HSE06 gives Ti_Mo–H_ad defect pair in a free-standing trigonal-prismatic (2H) MoS$_2$ monolayer (remark: the same atoms are lower as another defect; such sites, shapes and spins missed their lab check) a minimum Ti–S distance for defect charge -1 of 2.39 Å, an atomic charge of Ti by Bader partitioning, total charge -1 of 1.68 e, a minimum H–S distance for defect charge -1 of 1.35 Å, a vertical height of H above the outermost atomic layer of the monolayer, charge state -1 of 1.21 Å and an atomic charge of H by Bader partitioning, total charge -1 of 0.05 e.

DD-RSH-CAM gives the Ti interstitial in tungstenite (tungsten disulphide) [P6$_3$/mmc, no. 194] a d$_{NN}$(Ti–S) at q = +2 of 2.49 Å, a d$_{NN}$(Ti–S) at q = +1 of 2.48 Å and a d$_{NN}$(Ti–S) at q = 0 of 2.47 Å.